Calculated properties

[PBEsol] Ca5MgTe6 in P31m: conduction-band effective mass = 0.50 m_e
[r²SCAN] BaMgBiF in P4/nmm: conduction-band effective mass = 0.34 m_e
[r²SCAN] RbLaSnBr₆ in P312 (remark: doubtful: two programs disagree under PBEsol): conduction-band effective mass = 6.85 m_e
[rVV10] Cd₅HgS₄Se₂ in C2: conduction-band effective mass = 0.18 m_e
[optB88-vdW] Rb₂InBiI₆ in R3: conduction-band effective mass = 0.33 m_e
[PBEsol] RbCd₂BO₃BrCl in R3: conduction-band effective mass = 0.48 m_e
[r²SCAN] BaIn₂P₂ in R-3m: conduction-band effective mass = 0.08 m_e
[vdW-DF] Sc₄SSe₃Te₂ in R3m: conduction-band effective mass = 0.73 m_e
[EV93] RbGaGe in P6₃/mmc (remark: doubtful): conduction-band effective mass = 0.29 m_e
[LDA] Mg₂BeHgZn₂Te₆ in C2: conduction-band effective mass = 0.11 m_e
[mBEEF] Ba2AuN in R3m: conduction-band effective mass = 0.45 m_e
[LDA] AgBiSF₂ in Cmcm (remark: doubtful: it relaxed to a cell whose proportions differ from the given one's by over 8%): conduction-band effective mass = 0.43 m_e
[PBEsol] Rb₂HfF₄Cl₂ in C2/m (remark: doubtful: two programs disagree under PBEsol): conduction-band effective mass = 3.01 m_e
[sX-LDA] In₂Ga₂P₃Sb in Cmm2: conduction-band effective mass = 0.07 m_e
[WC] CsBiSTe in R3m: conduction-band effective mass = 0.16 m_e
[r²SCAN] Al₅P₃Sb₂ in Imm2: conduction-band effective mass = 0.34 m_e